{"compound": "barium silver antimonide BaAg3Sb2", "space_group": "P-1, triclinic", "system": "neutral antimony vacancy defect (Vac_Sb) (5-fold site), vs. pure elements, 24 atoms/cell", "method": "MACE-MPA-0 (machine-learned potential)", "E_f [eV]": 1.07}
{"compound": "Zr-Co-Al-Sn compound Zr3CoAl3Sn2", "space_group": "P31m, trigonal", "system": "neutral aluminum vacancy defect (Vac_Al), vs. pure elements, 27 atoms/cell", "method": "r2SCAN+rVV10", "E_f [eV]": 2.10}
{"compound": "In4PAs2Sb", "space_group": "P-42m", "system": "neutral In-on-P antisite, 32-atom cell, from the pure elements", "method": "GGA-PBEsol", "E_f [eV]": 1.74}
{"compound": "Y-Ag-Al compound YAg5Al7", "space_group": "C2, monoclinic", "system": "neutral silver vacancy defect (Vac_Ag) (next to 4 Ag and 6 Al), vs. pure elements, 26 atoms/cell", "method": "OFR2", "remark": "doubtful: it includes the strain energy of another functional's geometry", "E_f [eV]": 0.73}
{"compound": "manganese chromium selenide MnCr2Se4", "space_group": "Fd-3m, cubic", "system": "neutral oxygen interstitial (O_i), vs. pure elements, 28 atoms/cell", "method": "SCAN", "remark": "doubtful: it includes the strain energy of another functional's geometry", "E_f [eV]": -0.60}
{"compound": "C2 Hf3 Sb1", "space_group": "P63/mmc, hexagonal", "system": "neutral native hafnium interstitial (Hf_i), vs. pure elements, 36 atoms/cell", "method": "r²SCAN", "remark": "doubtful: the cell, or its vacuum, may be too small for this result", "E_f [eV]": 4.85}
{"compound": "Ba-Rh-Al compound BaRhAl6", "space_group": "P4/mmm, tetragonal", "system": "neutral aluminum vacancy defect (Vac_Al) (next to 3 Al and 2 Rh), vs. pure elements, 32 atoms/cell", "method": "optPBE-vdW", "remark": "doubtful", "E_f [eV]": 2.18}
{"compound": "calcium palladium gold silicide Ca2Pd3AuSi4", "space_group": "P-4m2, tetragonal", "system": "neutral carbon interstitial (C_i), vs. pure elements, 30 atoms/cell", "method": "r²SCAN", "remark": "doubtful: it includes the strain energy of another functional's geometry", "E_f [eV]": 1.88}
{"compound": "Ca-La-In compound CaLa2In9", "space_group": "P4/mmm, tetragonal", "system": "neutral indium vacancy defect (Vac_In) (site 1 of 4), vs. pure elements, 24 atoms/cell", "method": "GGA-PBEsol", "E_f [eV]": 1.04}
{"compound": "copper manganese tungsten selenide Cu6MnWSe8", "space_group": "P-4m2, tetragonal", "system": "neutral selenium vacancy defect (Vac_Se) (next to 3 Cu and 1 Mn), vs. pure elements, 32 atoms/cell", "method": "r²SCAN", "E_f [eV]": 1.91}
{"compound": "tantalum ruthenium nickel silicide Ta2RuNiSi2", "space_group": "R3m, rhombohedral", "system": "neutral silicon vacancy defect (Vac_Si) (4-fold site), vs. pure elements, 24 atoms/cell", "method": "MS1", "remark": "doubtful: it includes the strain energy of another functional's geometry", "E_f [eV]": 4.35}
{"compound": "tungsten molybdenum carbide WMo3C2", "space_group": "P2, monoclinic", "system": "neutral native molybdenum interstitial (Mo_i), vs. pure elements, 24 atoms/cell", "method": "HSE", "remark": "doubtful: it includes the strain energy of another functional's geometry", "E_f [eV]": 6.01}
{"compound": "hafnium niobium platinum sulfide HfNbPtS6", "space_group": "P3m1, trigonal", "system": "neutral native platinum interstitial (Pt_i), vs. pure elements, 36 atoms/cell", "method": "r2SCAN+D3(BJ)", "E_f [eV]": 0.70}
{"compound": "Ba8La", "space_group": "I4/mmm", "system": "neutral Ba vacancy (next to 10 Ba and 2 La), 27-atom cell, La-rich", "method": "HSE", "remark": "doubtful: it includes the strain energy of another functional's geometry", "E_f [eV]": 0.86}
{"compound": "GaAl7P4As4", "space_group": "P1", "system": "neutral As-on-P antisite (site 3 of 4), 32-atom cell, from the pure elements", "method": "HSE", "remark": "doubtful: it includes the strain energy of another functional's geometry", "E_f [eV]": 0.22}
{"compound": "lanthanum rhodium cobalt boride La2Rh3Co2B4", "space_group": "Fmmm, orthorhombic", "system": "neutral boron-on-cobalt antisite defect (B_Co), vs. pure elements, 33 atoms/cell", "method": "MACE-MPA-0 (machine-learned potential)", "E_f [eV]": 1.68}